Simulation summary

| compound | space group | functional | calculated E<sub>gap</sub> [eV] |
|---|---|---|---|
| CuLi<sub>2</sub>As | F-43m | HSE | 1.4 |